At the WC level, the neutral fluorine vacancy (next to 2 Mn and 1 Ni) in manganese nickel fluoride MnNiF4 [Cmmm, orthorhombic] (24-atom cell, μi = μi(pure element)) (remark: doubtful: it includes the strain energy of another functional's geometry) shows a ΔEf of 5.28 eV. According to PET-OMat-S (machine-learned potential), the neutral tantalum vacancy in titanium tantalum niobium carbide TiTaNbC3 [P3m1, trigonal] (24-atom cell, μi = μi(pure element)) has a ΔEf of 5.21 eV. According to DFT-LDA, a neutral Sn vacancy in Ni4Al3Sn [Im-3m] (32-atom cell, from the pure elements) (remark: doubtful: it includes the strain energy of another functional's geometry) has a ΔEf of 1.83 eV. According to PET-OMat-S (machine-learned potential), a neutral Ge vacancy (site 4 of 5) in SnSi4Ge5 [R3m] (30-atom cell, from the pure elements) has a ΔEf of 2.52 eV. At the revPBE+D3(BJ) level, the neutral selenium vacancy in a sheet of Al2SeS (36-atom cell, μi = μi(pure element)) (remark: doubtful: it includes the strain energy of another functional's geometry) shows a ΔEf of 2.74 eV. According to rev-vdW-DF2, the neutral antimony vacancy (next to 3 S and 3 Se) in Sb4S3Se3 [Pm, monoclinic] (40-atom cell, μi = μi(pure element)) has a ΔEf of 2.44 eV. At the rVV10 level, the neutral tellurium vacancy (next to 3 Nb) in niobium molybdenum telluride NbMoTe4 [P-6m2, hexagonal] (24-atom cell, μi = μi(pure element)) shows a ΔEf of 1.79 eV. At the r²SCAN+rVV10 level, the neutral tellurium self-interstitial in Ge8S2Se3Te3 [Pm, monoclinic] (32-atom cell, μi = μi(pure element)) (remark: doubtful: it includes the strain energy of another functional's geometry) shows a ΔEf of 1.50 eV. According to SevenNet-l3i5+D3(BJ) (machine-learned potential), the neutral sulfur vacancy (site 1 of 6) in lithium scandium sulfide LiScS2 [P3m1, trigonal] (36-atom cell, μi = μi(pure element)) has a ΔEf of 2.19 eV. At the GGA-PBE level, a neutral As-on-Al antisite in Ba3AlAs3 [Cmce] (28-atom cell, from the pure elements) shows a ΔEf of 1.65 eV. At the GGA-PBEsol level, the neutral niobium vacancy (site 1 of 4) in titanium niobium aluminum carbide TiNb2AlC2 [P3m1, trigonal] (48-atom cell, μi = μi(pure element)) shows a ΔEf of 4.17 eV. According to GGA-PBE, a neutral Se-on-Te antisite in Hf2SSe2Te [P3m1] (24-atom cell, from the pure elements) (remark: doubtful: it includes the strain energy of another functional's geometry) has a ΔEf of -0.92 eV. According to GGA-PBEsol, neutral antisite arsenic on the aluminum sublattice in Ga2AlAs2P [I-4m2, tetragonal] (30-atom cell, μi = μi(pure element)) (remark: doubtful: it includes the strain energy of another functional's geometry) has a ΔEf of 2.26 eV. According to MACE-MPA-0+D3(BJ) (machine-learned potential), a neutral Sb vacancy in Al4SbAs3 [P-43m] (32-atom cell, from the pure elements) has a ΔEf of 2.50 eV. At the r2SCAN meta-GGA level, a neutral nitrogen interstitial in AlB2-type tantalum diboride (+0.75% biaxial (0001) strain, 24-atom supercell, B-rich conditions) (remark: doubtful: it includes the strain energy of another functional's geometry) shows a ΔEf of 4.03 eV. At the MACE-MPA-0 (machine-learned potential) level, neutral antisite platinum on the yttrium sublattice in yttrium platinum bismuthide (YPtBi) [R3m, rhombohedral] ((111) biaxial strain ε = -1.5%, 24-atom cell, relative to the pure elements) shows a ΔEf of 3.63 eV. According to GGA-PBE, the neutral phosphorus vacancy in TaNbAsP [Imm2, orthorhombic] (36-atom cell, μi = μi(pure element)) has a ΔEf of 4.39 eV. According to MACE-MPA-0+D3(BJ) (machine-learned potential), the neutral nitrogen vacancy (site 6 of 6) in gallium aluminum nitride GaAl5N6 [Cm, monoclinic] (36-atom cell, μi = μi(pure element)) has a ΔEf of 5.77 eV. According to PET-OMat-S (machine-learned potential), the neutral nitrogen vacancy (site 2 of 6) in indium gallium aluminum nitride In3GaAl2N6 [P3m1, trigonal] (36-atom cell, μi = μi(pure element)) has a ΔEf of 3.06 eV. According to GGA-PBEsol, neutral antisite gallium on the arsenic sublattice in InGaNAs [P3m1, trigonal] (36-atom cell, μi = μi(pure element)) has a ΔEf of 1.37 eV. According to optB88-vdW, the neutral zirconium vacancy in intermetallic ZrMo2 [I4_1/amd, tetragonal] (-0.8% biaxial (001) strain, 24-atom supercell, Zr-rich conditions) (remark: doubtful: it includes the strain energy of another functional's geometry) has a ΔEf of 4.92 eV. According to GGA-PBEsol, neutral antisite tin on the sulfur sublattice in PbSnSTe [R3m, rhombohedral] (28-atom cell, μi = μi(pure element)) (remark: doubtful) has a ΔEf of 1.66 eV. At the DFT-LDA level, the neutral gallium vacancy in aluminum gallium nitride AlGaN2 [R-3m, rhombohedral] (28-atom cell, μi = μi(pure element)) (remark: doubtful: it includes the strain energy of another functional's geometry) shows a ΔEf of 4.74 eV. At the GGA-PBEsol level, a neutral Ge-on-Si antisite (site 4 of 7) in Sn2GeSi7 [Imm2] (30-atom cell, from the pure elements) shows a ΔEf of -0.01 eV.